Calculated properties

IrFe₁₄V [Cmmm, No. 65]
functional: r2SCAN
remark: doubtful
near-Fermi-level density of states (DOS, window half-width ≈ 0.4 eV): 0.585 states/eV per atom
spin polarisation near the Fermi level: -38.94 %
maximum spin magnetic moment on a single atom: 2.795 μB

VNbTa₄N₆ [P6̄, No. 174], neutral antisite vanadium on the tantalum sublattice (site 3 of 3), periodic cell with 36 atoms
functional: HSE06
near-Fermi-level density of states (DOS, window half-width ≈ 0.4 eV): 0.102 states/eV per atom

AlGa₂Ca₅ [Fmmm, No. 69], neutral vacant calcium site (8-fold site), periodic cell with 32 atoms
functional: r2SCAN+SOC
near-Fermi-level density of states (DOS, window half-width ≈ 0.4 eV): 0.767 states/eV per atom

In₂Pt₈P [Cmmm, No. 65], substitutional gallium impurity at the indium site, substitution level 1/6
functional: PBEsol
near-Fermi-level density of states (DOS, window half-width ≈ 0.4 eV): 0.451 states/eV per atom

Ga₄ZnAu₃La₂ [P4̄m2, No. 115]
functional: HSE12
near-Fermi-level density of states (DOS, window half-width ≈ 0.4 eV): 0.352 states/eV per atom

AsS [C2/m, No. 12], neutral fluorine interstitial defect, periodic cell with 36 atoms
functional: HSE06+D3(BJ)
near-Fermi-level density of states (DOS, window half-width ≈ 0.4 eV): 0.084 states/eV per atom

Sc₆As₂Te₃Se [C2/m, No. 12], neutral vacant scandium site (next to 2 As, 1 Se and 3 Te), periodic cell with 36 atoms
functional: OFR2
near-Fermi-level density of states (DOS, window half-width ≈ 0.4 eV): 0.466 states/eV per atom

Sc4As2SeS [P2/m]
functional: BEEF-vdW
near-Fermi-level density of states (DOS, window half-width ≈ 0.4 eV): 0.430 states/eV per atom

LaY4 [R-3m]
functional: HSE12s
near-Fermi-level density of states (DOS, window half-width ≈ 0.4 eV): 1.409 states/eV per atom

In₄Co₂Sc₃ [P6̄, No. 174], neutral antisite cobalt on the scandium sublattice, periodic cell with 27 atoms
functional: HSE06
near-Fermi-level density of states (DOS, window half-width ≈ 0.4 eV): 0.313 states/eV per atom
spin polarisation near the Fermi level: -1.60 %
total magnetization of the cell: 7.552 μB
maximum spin magnetic moment on a single atom: 2.059 μB

Ba2ScIrO6 [Fm-3m], Br substituting for O, 1 in 18
functional: r2SCAN
near-Fermi-level density of states (DOS, window half-width ≈ 0.4 eV): 0.259 states/eV per atom
spin polarisation near the Fermi level: -72.11 %
total magnetization of the cell: 5 μB
maximum spin magnetic moment on a single atom: 0.857 μB

AlGa₄Ag₃Ca₂ [P4̄m2, No. 115]
functional: v2-sregTM
near-Fermi-level density of states (DOS, window half-width ≈ 0.4 eV): 0.422 states/eV per atom

Mg8LaZn4 [C2/m], Li substituting for Mg (12-fold site), 1 in 16
functional: rev-vdW-DF2
remark: doubtful
near-Fermi-level density of states (DOS, window half-width ≈ 0.4 eV): 0.375 states/eV per atom

BaAg6P2 [P4/mmm], neutral Ag vacancy (14-fold site), 36-atom cell
functional: vdW-DF2
remark: doubtful
near-Fermi-level density of states (DOS, window half-width ≈ 0.4 eV): 0.270 states/eV per atom

NiIr₃Ca₂Ge₄ [C222, No. 21], substitutional tin impurity at the germanium site (site 1 of 3), substitution level 1/12
functional: rMS-RPBEl
near-Fermi-level density of states (DOS, window half-width ≈ 0.4 eV): 0.539 states/eV per atom

Al₃Zr₂Hf₂ [Cmmm, No. 65], neutral antisite hafnium on the aluminum sublattice (site 1 of 2), periodic cell with 28 atoms
functional: LDA
near-Fermi-level density of states (DOS, window half-width ≈ 0.4 eV): 0.750 states/eV per atom